Calculations on tetragonal potassium aluminum molybdate (space group P-4, No. 81) with r2SCAN meta-GGA yield a volumetric mass density of 2.55 g/cm^3 and an E_coh of 5.51 eV/atom. Experimentally, KAlMo2O8 (P-3m1) has a density of 3.4 g/cm³ (X-ray density). With r2SCAN meta-GGA, we obtain for monoclinic CdO8P2Si (space group C2/m, No. 12) an average volume per atom of 11 Å³/atom.